Mn₂FePt₃ (space group Pmmm, no. 47) by PBEsol (remark: not the ground state) -> calculated electronic band gap 0.00 eV
TaW₂MoS₈ (space group P3m1, no. 156), +3% axial strain along [1-100] at fixed cross-section by GFN1-xTB (tight binding) (remark: doubtful: it relaxed to a cell whose proportions differ from the given one's by over 8%) -> N(E) within ~0.4 eV of EF 0.242 states/eV per atom, E_strain 8.011 meV atom⁻¹, axial stress under uniaxial loading (tensile positive) 4.784 GPa
Zn3GaAlO6 (space group R3m), +1.5% uniaxial strain along [0001] by PBEsol -> atomic volume 10.9 Å³ per atom
BaInP (space group I4₁md, no. 109), P = 4.5 GPa by PBEsol -> atomic volume 26.4 Å³ per atom
AlGaO₃ (space group R3c, no. 161), uniaxially strained by -0.5% along [0001] by LDA -> electron effective mass 0.35 mₑ
HfMoSe₂Te₂, 2D sheet by PBEsol (remark: doubtful) -> workfunction 5.06 eV
SnZrO₃ (space group P4mm, no. 99) by SevenNet-l3i5 (machine-learned potential) (remark: without LO-TO splitting) -> ω_max(Γ) 575 cm-1
Al₃PN₂ (space group Cmc2₁, no. 36), uniaxially strained by -4.5% along [001] by PBE -> E_strain 18.41 meV atom⁻¹, axial stress under uniaxial loading (tensile positive) -9.458 GPa
PbZnSe₂ (space group R-3m, no. 166) by PBEsol -> atomic volume 23.0 Å³ per atom
HfNbC₂ (space group P4/mmm, no. 123) by r2SCAN -> N(E) within ~0.2 eV of EF 0.283 states/eV per atom
iron ditelluride (FeTe₂) (space group P6₃/mmc, no. 194) by r2SCAN (remark: doubtful: it includes the strain energy of another functional's geometry) -> ΔEf 0.03 eV atom⁻¹ [measured: FeTe2 (Pnnm): formation enthalpy -17.2 kcal/mol (298 K)]
NaCl-type tin monoselenide, uniaxially strained by +0.75% along [001] by PBEsol -> lowest Γ-point phonon frequency excluding acoustic modes (imaginary reported as negative) 23.46 cm-1